crystal; space group; system; method; remark; result
WMo3O12; Pm; -; LDA; -; reciprocal of the direction-averaged inverse hole effective mass 1.734 m_e
SnF2Br2; Cmmm; +2.4% biaxial strain in (010), no Poisson relaxation; LDA; doubtful; reciprocal of the direction-averaged inverse hole effective mass 1.820 m_e
TiGeSi2O8; P3m1; -; revTPSS; -; reciprocal of the direction-averaged inverse hole effective mass 1.886 m_e
Ga3AlP3As; Cm; +3% biaxial strain in the (001) plane; GGA-PBE; -; "reciprocal of the direction-averaged inverse hole effective mass 0.176 m_e; elastic strain energy 16.16 meV atom⁻¹; ⟨σ∥⟩ (tension positive) 3.960 GPa"
Sr2HfZrO6; I4/m; -1.5% biaxial strain in the (001) plane, other dimensions held; GGA-PBE; doubtful; reciprocal of the direction-averaged inverse hole effective mass 2.529 m_e
sodium tin tungsten oxide Na2SnWO6; R-3; -; LAK; -; reciprocal of the direction-averaged inverse hole effective mass 3.537 m_e
Mg2SnGeO6; R3; uniaxial [1-100] strain of +1.6%, laterally clamped; vdW-DF-C09; doubtful; reciprocal of the direction-averaged inverse hole effective mass 1.944 m_e
BaSrHfPbO6; Pmmm; lattice fixed to that of BaSrHfTiO6; GGA-PBE; doubtful; reciprocal of the direction-averaged inverse hole effective mass 0.841 m_e
lead hafnium titanium oxide Pb2HfTiO6; P4/mmm; under 9 GPa; optB86b-vdW; -; reciprocal of the direction-averaged inverse hole effective mass 0.423 m_e
SnGeSi2O8; Pmmm; uniaxial strain ∥ [010]: +0.5%; revPBE+D3(BJ); -; reciprocal of the direction-averaged inverse hole effective mass 1.486 m_e
Ba3ZrHf2O9; P-3m1; -; r²SCAN; doubtful; reciprocal of the direction-averaged inverse hole effective mass 1.281 m_e
TiGeN2O; Cm; under +4.5% shear between [001] and [010]; GGA-PBEsol; -; "reciprocal of the direction-averaged inverse hole effective mass 1.581 m_e; elastic strain energy 2.316 meV atom⁻¹; shear component of the stress tensor 1.173 GPa"
K2GeBr6; Fm-3m; -; LAK; doubtful; reciprocal of the direction-averaged inverse hole effective mass 1.099 m_e
Ge2SeTe; -; 2D sheet, in-plane uniaxial ε = +2%, ⊥ shortest lattice translation, other dimensions kept constant; LDA; -; reciprocal of the direction-averaged inverse hole effective mass 0.217 m_e
H2SeO4; P212121; -0.5% uniaxial strain along [010]; rev-vdW-DF2; doubtful; reciprocal of the direction-averaged inverse hole effective mass 4.990 m_e
AgReO4; I41/a; -; GGA-PBEsol; doubtful; reciprocal of the direction-averaged inverse hole effective mass 1.998 m_e